{"compound": "CdSn4Se5", "system": "(001) film, about 15 Å thick ({100} on the underlying cubic axes)", "method": "vdW-DF3-opt1", "work function [eV]": 4.42}
{"compound": "ordered GaTe0.125Se0.375S0.5", "space_group": "Pm", "system": "neutral Va_Se center (site 1 of 3), 32-site supercell, all Δμ = 0 relative to the elemental phases", "method": "rVV10", "formation energy [eV]": 2.69}
{"compound": "Y4GaTeSe2", "space_group": "P2/m", "system": "neutral Va_Se center (site 2 of 2), 32-site supercell, all Δμ = 0 relative to the elemental phases", "method": "SevenNet-l3i5 (machine-learned potential)", "formation energy [eV]": 3.99}
{"compound": "Ru5Co3", "space_group": "P3m1", "system": "(11-20)-oriented surface, film 6.6 angstroms in thickness", "method": "DFT (PBEsol)", "density of states within about 0.2 eV of the Fermi level [states/eV per atom]": 1.434, "spin polarisation near the Fermi level [%]": -16.60, "largest spin moment on one atom [μB]": 1.805}